Computed values

We ran DFT (r2SCAN) on the (11-20) surface of Y3C2I [P-3m1, #164] (7.5 Å film) (remark: doubtful: it includes the strain energy of another functional's geometry) and found that its surface energy is 1.3 J/m².

When 1T-PtSe2 [P-3m1] (under +1.5% of biaxial strain in the (0001) plane) is calculated with rev-vdW-DF2, the density of states within about 0.4 eV of the Fermi level is 0.276 states/eV per atom.

We ran optB88-vdW on W2Mo2Se6TeS [P3m1] (remark: doubtful: the cell and its end members may not have kept one structure) and found that its energy of mixing from WMoSe3Te and WMoSe3S in the P3m1 structure is 7.851 meV/atom.

In experiments on CoSi (P213), the work function is 4.87 eV (polycrystal). We ran optB86b-vdW on the (0 0 1) surface of ε-cobalt monosilicide (8.9 Å film) and found that its work function is 4.7 eV.